{"formula": "ScCrH2", "sg": "Pmmm", "case": "on the lattice of ScVH2", "xc": "PBEsol", "total magnetic moment per atom [μB per atom]": 0.5}
{"formula": "monoclinic manganese(II) chloride (MnCl2)", "sg": "C2/m, #12", "case": "+2.25% [100]/[010] shear strain", "xc": "LDA+U", "maximum local spin moment [μ_B]": 4.557}
{"formula": "rhombohedral AlScCl6", "sg": "R3, #146", "xc": "revPBE", "remark": "doubtful: it includes the strain energy of another functional's geometry", "formation energy [eV/atom]": -1.8}
{"formula": "cubic ordered AgBr0.75Cl0.25", "sg": "Pm-3m, #221", "xc": "PBE", "V/N [Å^3/atom]": 24}
{"formula": "rhombohedral TiSiC2", "sg": "R3m, #160", "case": "lattice parameters set to ZrSiC2 values", "xc": "PBEsol", "remark": "without LO-TO splitting", "ω_max(Γ) [cm-1]": 626}
{"formula": "TiSi2O6", "sg": "C222", "case": "at 3 GPa", "xc": "RPBE", "V/N [Å^3/atom]": 16}
{"formula": "rhombohedral GaAlB3N5", "sg": "R3m, #160", "case": "biaxially strained by +0.75% in the (11-20) plane", "xc": "PBEsol", "V/N [Å^3/atom]": 8}
{"formula": "B1 scandium nitride", "case": "+1.5% strain along the [001] axis, no transverse cell relaxation", "xc": "optB88-vdW", "average DOS within approximately ±0.2 eV of the Fermi level [states/eV per atom]": 0.018, "total energy per atom referenced to zero strain [meV atom⁻¹]": 2.936, "uniaxial tensile stress (negative in compression) [GPa]": 5.344}